r2SCAN predicts that an O atom (bonded to 3 In and 1 Ga; 3.95 Å from the defect) at interstitial H (charge -1; as a hydroxyl; nearest metals In at 2.6 Å, In at 2.6 Å, In at 2.7 Å, Ga at 3.1 Å and In at 3.1 Å) in amorphous In-Ga-Zn oxide (In:Ga:Zn = 4:1:1) (remark: such values missed their lab check; a learned potential made the glass; metals trap two of the electrons, and in HSE06 such forms are almost never as stable as charge +1; includes a lasting rearrangement of the glass) has a quadrupole coupling C_Q of ¹⁷O of -3.07 MHz and a field-gradient asymmetry η of 0.51. r2SCAN predicts that an O atom (bonded to 2 In and 1 Ga; 3.44 Å from the defect) at an O vacancy (charge +2; the missing O was bonded to 1 In, 1 Ga and 1 Zn; nearest metals Ga at 2.2 Å, In at 2.5 Å, Zn at 2.6 Å, In at 3.1 Å and Ga at 3.5 Å) in amorphous In-Ga-Zn-O (In:Ga:Zn = 3:2:1) (remark: such values missed their lab check; a learned potential made the glass) has a quadrupole coupling C_Q of ¹⁷O of 4.91 MHz and a field-gradient asymmetry η of 0.21. r2SCAN predicts that an O atom (bonded to 2 Ga and 2 Zn at 1.89 to 2.11 Å) in Ga-Zn-O in the amorphous phase (Ga:Zn at. ratio 5:1) (pristine structure from quench run 8) (remark: such values missed their lab check; a learned potential made the glass) has a quadrupole coupling C_Q of ¹⁷O of 3.51 MHz and a field-gradient asymmetry η of 0.80. r2SCAN gives an O atom (bonded to 2 Ga and 2 Zn; 3.35 Å from the defect) at an O vacancy holding one H (charge +1; as H on metal; the missing O was bonded to 2 Ga and 1 Zn; nearest metals Ga at 1.6 Å, Ga at 2.0 Å, Zn at 2.5 Å, Zn at 3.1 Å and Zn at 3.3 Å) in Ga-Zn-O in the amorphous phase (Ga:Zn at. ratio 1:1) (remark: such values missed their lab check; a learned potential made the glass) a quadrupole coupling C_Q of ¹⁷O of 3.87 MHz and a field-gradient asymmetry η of 0.51. r2SCAN gives an O atom (bonded to 2 In, 1 Ga and 1 Zn; 2.63 Å from the defect) at an O vacancy holding two H (charge +2; as one H on metal and a hydroxyl; the missing O was bonded to 1 In, 1 Ga and 2 Zn; nearest metals Zn at 2.0 Å, Zn at 2.0 Å, In at 2.2 Å, Ga at 2.4 Å and Zn at 3.4 Å) in amorphous In-Ga-Zn-O (In:Ga:Zn = 1:1:2) (remark: such values missed their lab check; a learned potential made the glass) a quadrupole coupling C_Q of ¹⁷O of 2.02 MHz and a field-gradient asymmetry η of 0.74. r2SCAN gives an O atom (bonded to 1 In and 2 Zn; 3.54 Å from the defect) at an O vacancy with one H 3.0 Å away (charge -1; as H on metal; the missing O was bonded to 2 In and 1 Zn; the metals nearest to the vacant site are In at 1.4 Å, In at 2.4 Å, Zn at 2.6 Å, Ga at 3.1 Å and In at 3.7 Å) in reduced-density amorphous InGaZnO4 (ρ = 4.75 g cm⁻³) (remark: such values missed their lab check; a learned potential made the glass; metals trap two of the electrons, and in HSE06 such forms are almost never as stable as charge +1) a quadrupole coupling C_Q of ¹⁷O of -4.55 MHz and a field-gradient asymmetry η of 0.74. r2SCAN predicts that an O atom (bonded to 1 In and 2 Ga at 1.86 to 2.23 Å) in amorphous In-Ga-Zn-O (In:Ga:Zn = 2:3:1) (pristine structure from quench run 6) (remark: such values missed their lab check; a learned potential made the glass) has a quadrupole coupling C_Q of ¹⁷O of 5.19 MHz and a field-gradient asymmetry η of 0.27. LAK on r2SCAN geometries predicts that an O atom (bonded to 2 Ga and 1 Zn; 3.83 Å from the defect) at interstitial H (charge -1; as a hydroxyl; nearest metals Ga at 2.4 Å, Ga at 2.6 Å, Ga at 2.9 Å, Zn at 3.0 Å and Ga at 3.1 Å) in Ga-Zn-O in the amorphous phase (Ga:Zn at. ratio 2:1) (remark: such values missed their lab check; a learned potential made the glass; metals trap two of the electrons) has a quadrupole coupling C_Q of ¹⁷O of 5.16 MHz. HSE06 on r2SCAN geometries gives an O atom (bonded to 4 Zn; 3.50 Å from the defect) at an O vacancy (charge +2; the missing O was bonded to 4 Zn; nearest metals Zn at 2.1 Å, Zn at 2.6 Å, Zn at 2.7 Å, Zn at 2.8 Å and Zn at 3.4 Å) in amorphous Ga-Zn oxide (Ga:Zn = 1:5) (remark: such values missed their lab check; a learned potential made the glass) a quadrupole coupling C_Q of ¹⁷O of -3.20 MHz. HSE06 on r2SCAN geometries gives an O atom (bonded to 1 Ga and 2 Zn; 3.42 Å from the defect) at an O vacancy holding one H (charge -1; as H on metal; the missing O was bonded to 3 Ga; nearest metals Ga at 1.5 Å, Ga at 1.9 Å, Ga at 2.0 Å, Zn at 2.5 Å and Zn at 3.4 Å) in Ga-Zn-O in the amorphous phase (Ga:Zn at. ratio 1:2) (remark: such values missed their lab check; a learned potential made the glass; it may ionize in a larger cell; metals trap two of the electrons, and in HSE06 such forms are almost never as stable as charge +1) a quadrupole coupling C_Q of ¹⁷O of 5.46 MHz. HSE06 on r2SCAN geometries gives an O atom (bonded to 4 In at 2.08 to 2.37 Å) in In-Zn-O in the amorphous phase (In:Zn at. ratio 2:1) (pristine structure from quench run 3) (remark: such values missed their lab check; a learned potential made the glass) a quadrupole coupling C_Q of ¹⁷O of -2.51 MHz. r2SCAN gives an O atom (bonded to 2 In and 1 Ga; 2.72 Å from the defect) at interstitial H (charge +1; as a hydroxyl; nearest metals Ga at 2.4 Å, In at 2.6 Å, In at 2.7 Å, In at 3.4 Å and In at 3.6 Å) in amorphous In-Ga oxide (In:Ga = 3:1) (remark: such values missed their lab check; a learned potential made the glass) a quadrupole coupling C_Q of ¹⁷O of 4.38 MHz and a field-gradient asymmetry η of 0.56. HSE06 on r2SCAN geometries predicts that an O atom (bonded to 1 In, 2 Ga and 1 Zn at 1.92 to 2.21 Å) in amorphous In-Ga-Zn oxide (In:Ga:Zn = 1:3:6) (defect-free, quenched sample 5) (remark: such values missed their lab check; a learned potential made the glass) has a quadrupole coupling C_Q of ¹⁷O of -2.27 MHz. HSE06 on r2SCAN geometries gives an O atom (bonded to 3 In and 1 Zn at 2.04 to 2.39 Å) in In-Zn-O in the amorphous phase (In:Zn at. ratio 5:1) (pristine structure from quench run 3) (remark: such values missed their lab check; a learned potential made the glass) a quadrupole coupling C_Q of ¹⁷O of 3.96 MHz. r2SCAN gives an O atom (neighbours Ga at 1.89 Å (which has 4 O), Ga at 1.92 Å (4 O), Ga at 1.97 Å (5 O); 2.43 Å from the defect) at an O vacancy holding one H (charge +1; as H on metal; the missing O was bonded to 3 Ga; nearest metals Ga at 1.7 Å, Ga at 2.0 Å, Ga at 2.3 Å, Ga at 3.3 Å and In at 3.5 Å) in amorphous In-Ga oxide (In:Ga = 1:1) (remark: such values missed their lab check; a learned potential made the glass) a quadrupole coupling C_Q of ¹⁷O of 4.66 MHz and a field-gradient asymmetry η of 0.48. LAK on r2SCAN geometries predicts that an O atom (bonded to 1 In and 2 Ga; 3.63 Å from the defect) at an O vacancy holding one H (charge -1; as H on metal; the missing O was bonded to 1 In and 2 Ga; nearest metals Ga at 1.3 Å, Ga at 1.8 Å, In at 2.4 Å, Ga at 3.1 Å and Ga at 3.6 Å) in amorphous In-Ga oxide (In:Ga = 1:5) (remark: such values missed their lab check; a learned potential made the glass; the structure isn't a minimum in HSE06; it may ionize in a larger cell; metals trap two of the electrons, and in HSE06 such forms are almost never as stable as charge +1) has a quadrupole coupling C_Q of ¹⁷O of 4.41 MHz. HSE06 on r2SCAN geometries gives an O atom (bonded to 4 In; 3.11 Å from the defect) at an O vacancy holding two H (charge 0; as two H on metals; the missing O was bonded to 3 In; nearest metals In at 2.2 Å, In at 2.3 Å, In at 2.4 Å, In at 3.2 Å and In at 3.2 Å) in In2O3 in the amorphous phase (remark: such values missed their lab check; a learned potential made the glass) a quadrupole coupling C_Q of ¹⁷O of 2.53 MHz. HSE06 on r2SCAN geometries predicts that an O atom (bonded to 1 In and 2 Ga; 3.34 Å from the defect) at interstitial H (charge -1; as H on metal; nearest metals Ga at 1.5 Å, Ga at 2.6 Å, Ga at 2.6 Å, In at 2.9 Å and Zn at 3.2 Å) in amorphous In-Ga-Zn-O (In:Ga:Zn = 1:4:1) (remark: such values missed their lab check; a learned potential made the glass; usually not the lowest form at this charge; includes a lasting rearrangement of the glass) has a quadrupole coupling C_Q of ¹⁷O of 3.60 MHz. LAK on r2SCAN geometries gives an O atom (bonded to 3 Ga; 3.95 Å from the defect) at an O vacancy (charge +2; the missing O was bonded to 2 In and 1 Ga; nearest metals In at 1.6 Å, Ga at 2.6 Å, In at 2.6 Å, Ga at 3.1 Å and Ga at 3.6 Å) in In-Ga-O in the amorphous phase (In:Ga at. ratio 1:2) (remark: such values missed their lab check; a learned potential made the glass; includes a lasting rearrangement of the glass) a quadrupole coupling C_Q of ¹⁷O of 5.09 MHz. LAK on r2SCAN geometries predicts that an O atom (bonded to 2 In and 2 Zn; 3.06 Å from the defect) at an O vacancy holding two H (charge +2; as one H on metal and a hydroxyl; the missing O was bonded to 3 In and 1 Zn; nearest metals Zn at 1.8 Å, In at 2.2 Å, In at 2.3 Å, In at 2.8 Å and In at 3.0 Å) in amorphous In-Zn oxide (In:Zn = 1:1) (remark: such values missed their lab check; a learned potential made the glass) has a quadrupole coupling C_Q of ¹⁷O of 3.12 MHz. r2SCAN gives an O atom (bonded to 2 In and 2 Ga at 1.90 to 2.45 Å) in In-Ga-O in the amorphous phase (In:Ga at. ratio 2:1) (pristine structure from quench run 6) (remark: such values missed their lab check; a learned potential made the glass; the sign means little, as η is near 1) a quadrupole coupling C_Q of ¹⁷O of -2.44 MHz and a field-gradient asymmetry η of 0.98. r2SCAN predicts that an O atom (bonded to 3 Ga; 3.59 Å from the defect) at an O vacancy (charge 0; the missing O was bonded to 3 Ga; nearest metals Ga at 1.4 Å, Ga at 1.8 Å, Ga at 2.2 Å, Ga at 2.8 Å and Ga at 3.0 Å) in Ga2O3 in the amorphous phase (remark: such values missed their lab check; a learned potential made the glass) has a quadrupole coupling C_Q of ¹⁷O of 4.60 MHz and a field-gradient asymmetry η of 0.28. r2SCAN gives an O atom (bonded to 2 Ga and 2 Zn; to 1 In, 2 Ga and 1 Zn without the defect; 3.34 Å from the defect) at an O vacancy with one H 2.7 Å away (charge -1; as H on metal; the missing O was bonded to 1 In, 1 Ga and 1 Zn; the metals nearest to the vacant site are Zn at 1.8 Å, In at 1.8 Å, In at 2.8 Å, In at 2.9 Å and Ga at 3.1 Å) in amorphous In-Ga-Zn-O (In:Ga:Zn = 4:2:3) (remark: such values missed their lab check; a learned potential made the glass; metals trap two of the electrons, and in HSE06 such forms are almost never as stable as charge +1) a quadrupole coupling C_Q of ¹⁷O of -2.43 MHz and a field-gradient asymmetry η of 0.45. HSE06 on r2SCAN geometries gives an O atom (bonded to 1 In, 2 Ga and 1 Zn; 2.96 Å from the defect) at an O vacancy with one H 3.3 Å away (charge -1; as H on metal; the missing O was bonded to 2 Ga and 1 Zn; the metals nearest to the vacant site are In at 1.5 Å, Ga at 1.8 Å, Zn at 2.1 Å, In at 3.2 Å and Ga at 3.3 Å) in amorphous In-Ga-Zn oxide (In:Ga:Zn = 1:2:1) (remark: such values missed their lab check; a learned potential made the glass; metals trap two of the electrons, and in HSE06 such forms are almost never as stable as charge +1) a quadrupole coupling C_Q of ¹⁷O of 1.62 MHz. LAK on r2SCAN geometries gives an O atom (bonded to 3 In and 1 Zn; 3.53 Å from the defect) at interstitial H (charge -1; as H on metal; nearest metals Zn at 1.6 Å, In at 2.2 Å, Zn at 2.4 Å, In at 3.1 Å and Zn at 3.1 Å) in In-Zn-O in the amorphous phase (In:Zn at. ratio 1:2) (remark: such values missed their lab check; a learned potential made the glass; usually not the lowest form at this charge) a quadrupole coupling C_Q of ¹⁷O of -1.76 MHz. HSE06 on r2SCAN geometries gives an O atom (bonded to 3 In and 1 Ga at 1.90 to 2.29 Å) in amorphous In-Ga-Zn-O (In:Ga:Zn = 10:1:1) (pristine structure from quench run 5) (remark: such values missed their lab check; a learned potential made the glass) a quadrupole coupling C_Q of ¹⁷O of -1.69 MHz. HSE06 on r2SCAN geometries predicts that an O atom (bonded to 4 Zn; 3.59 Å from the defect) at interstitial H (charge -1; as a hydroxyl; nearest metals Zn at 2.5 Å, Zn at 2.6 Å, Zn at 2.7 Å, Zn at 2.7 Å and In at 2.9 Å) in amorphous In-Zn oxide (In:Zn = 1:3) (remark: such values missed their lab check; a learned potential made the glass; it may ionize in a larger cell; metals trap two of the electrons, and in HSE06 such forms are almost never as stable as charge +1; includes a lasting rearrangement of the glass) has a quadrupole coupling C_Q of ¹⁷O of 2.88 MHz.